[r2SCAN+D4] Na4AuBr2Cl in P2/m: mean electronic relative permittivity = 3.308, long-wavelength refractive index (mean over directions) = 1.819
[PBEsol] Al4 As2 P1 Sb1 in P-4m2, no. 115 (remark: doubtful): mean electronic relative permittivity = 9.937, long-wavelength refractive index (mean over directions) = 3.152
[GAM] Ga2 S3 in I41md, no. 109: mean electronic relative permittivity = 4.587, long-wavelength refractive index (mean over directions) = 2.142, birefringence (extraordinary less ordinary index) = -0.040; vs experiment: Ga2 S3 (β, monoclinic, Cc): size of the birefringence = 0.0239 (single crystal); Ga2 S3 (γ, F-43m): electronic permittivity = 5.8 (298 K, infrared reflectivity)
[r²SCAN] Cu3 La2 O6 Y1 in C2/m, no. 12: mean electronic relative permittivity = 4.605, long-wavelength refractive index (mean over directions) = 2.146
[r²SCAN] Br1 Fr2 I4 Li3 in C2/m, no. 12: mean electronic relative permittivity = 3.084, long-wavelength refractive index (mean over directions) = 1.756
[PBEsol] MgCu2SiSe4 in Pmn21, -2.4% uniaxial strain along [010] (remark: doubtful): mean electronic relative permittivity = 8.402, long-wavelength refractive index (mean over directions) = 2.899
[r2SCAN+D3(BJ)-ATM] ordered AlP0.5Sb0.5 in Pmc21, no. 26 (remark: doubtful): mean electronic relative permittivity = 8.984, long-wavelength refractive index (mean over directions) = 2.997
[PBEsol] Zn3InAlSeS5 in R3: mean electronic relative permittivity = 6.147, long-wavelength refractive index (mean over directions) = 2.479, birefringence (extraordinary less ordinary index) = 0.037
[r2SCAN+D3(BJ)] O7 Sb2 Zn2 in C2/c, no. 15, same cell size and shape as Zn2V2O7: mean electronic relative permittivity = 4.008, long-wavelength refractive index (mean over directions) = 2.002
[PBEsol] NaAg2TiF7 in Cm: mean electronic relative permittivity = 3.268, long-wavelength refractive index (mean over directions) = 1.808
[r²SCAN] Co4 Ge4 Nb1 Ta3 in P-43m, no. 215: mean electronic relative permittivity = 18.74, long-wavelength refractive index (mean over directions) = 4.329, birefringence (extraordinary less ordinary index) = 0.000
[r2SCAN+D3(BJ)] Ba1 O3 Sn1 in C2/m, no. 12: mean electronic relative permittivity = 3.744, long-wavelength refractive index (mean over directions) = 1.935; vs experiment: Ba1 O3 Sn1 (cubic perovskite, Pm-3m): electronic permittivity = 3.3 (single crystal), refractive index = 1.92 (single crystal, at 1800 nm)
[r2SCAN+D4] Cu2 Ga1 In1 Se4 in I-4, no. 82: mean electronic relative permittivity = 7.024, long-wavelength refractive index (mean over directions) = 2.650
[PBEsol] Al1 Cu1 Mg2 Te4 in I-42m, no. 121: mean electronic relative permittivity = 7.571, long-wavelength refractive index (mean over directions) = 2.752
[r²SCAN] La4 O2 S1 Te3 in Cm, no. 8 (remark: doubtful): mean electronic relative permittivity = 7.325, long-wavelength refractive index (mean over directions) = 2.706
[PBEsol] Ba1 O6 Pd1 Sr1 Zr1 in F-43m, no. 216 (remark: doubtful): mean electronic relative permittivity = 6.602, long-wavelength refractive index (mean over directions) = 2.569
[PBEsol] Ag2 Br2 Cl2 Hg1 in C2, no. 5 (remark: doubtful): mean electronic relative permittivity = 4.525, long-wavelength refractive index (mean over directions) = 2.127
[EV93] Al1 As1 P1 Sc1 in P3m1, no. 156: mean electronic relative permittivity = 8.381, long-wavelength refractive index (mean over directions) = 2.895
[r²SCAN] HfSi3C4 in P-4m2, on the lattice of TiSi3C4 (remark: doubtful): mean electronic relative permittivity = 8.557, long-wavelength refractive index (mean over directions) = 2.925
[r2SCAN+D3(BJ)-ATM] Be1 Hg1 S2 in Cm, no. 8: mean electronic relative permittivity = 6.718, long-wavelength refractive index (mean over directions) = 2.592
[PBEsol] O2 Ra1 in C2/m, no. 12: mean electronic relative permittivity = 3.665, long-wavelength refractive index (mean over directions) = 1.915
[r2SCAN+D3(BJ)] Ge1 N1 in Pnnm, no. 58: mean electronic relative permittivity = 5.984, long-wavelength refractive index (mean over directions) = 2.446
[AK13] Ba3 O1 S3 Se1 Si1 in R3m, no. 160: mean electronic relative permittivity = 3.840, long-wavelength refractive index (mean over directions) = 1.960, birefringence (extraordinary less ordinary index) = -0.174
[AM05] Ag1 K2 O4 Sb1 in I-4, no. 82, ε_biax = +2% in the (001) plane (remark: doubtful): mean electronic relative permittivity = 3.611, long-wavelength refractive index (mean over directions) = 1.900
[r²SCAN] As1 Ca2 Cs2 P1 in P4mm, no. 99: mean electronic relative permittivity = 5.345, long-wavelength refractive index (mean over directions) = 2.312
[PBEsol] Ra1 S1 in P63/mmc, no. 194: mean electronic relative permittivity = 5.068, long-wavelength refractive index (mean over directions) = 2.251, birefringence (extraordinary less ordinary index) = 0.170
[PBEsol] ordered Mg0.75Zn0.25Se in P-43m, no. 215: mean electronic relative permittivity = 5.295, mean lattice thermal conductivity at 300 K = 12.20 W/(m K), mean lattice thermal conductivity at 300 K with a single isotope of each element = 12.80 W/(m K), long-wavelength refractive index (mean over directions) = 2.301, birefringence (extraordinary less ordinary index) = 0.000
[PBEsol] Cl3 Cs2 I3 Te1 in Fmm2, no. 42: mean electronic relative permittivity = 4.474, long-wavelength refractive index (mean over directions) = 2.115
[PBEsol+D3(BJ)] Bi1 Br3 Cl3 Hg1 Rb1 in P1, no. 1: mean electronic relative permittivity = 3.454, long-wavelength refractive index (mean over directions) = 1.859
[PBEsol] B8 BaO: mean electronic relative permittivity = 4.664, long-wavelength refractive index (mean over directions) = 2.160, birefringence (extraordinary less ordinary index) = 0.060; vs experiment: BaO (Fm-3m): electronic permittivity = 3.9 (square of refractive index), refractive index = 1.98 (at 589.3 nm, 293 K)
[PBEsol] Ge1 N4 Sn1 Zn2 in I-4, no. 82 (remark: doubtful): mean electronic relative permittivity = 7.427, long-wavelength refractive index (mean over directions) = 2.725
[r²SCAN] Au1 Br2 Cs2 I1 Rb2 in Cmmm, no. 65: mean electronic relative permittivity = 2.741, long-wavelength refractive index (mean over directions) = 1.656